Formula  Space group  System  Functional  Remark  Defect formation energy [eV]
MgHfCuZn  F-43m  neutral Zn-on-Mg antisite, 32-atom cell, from the pure elements  HSE06 hybrid DFT  doubtful: it includes the strain energy of another functional's geometry  0.0
Sb3Se4  R-3m  neutral Se vacancy (3-fold site), 49-atom cell, Se-rich  HSE06+D3(BJ)  doubtful: it includes the strain energy of another functional's geometry  1.2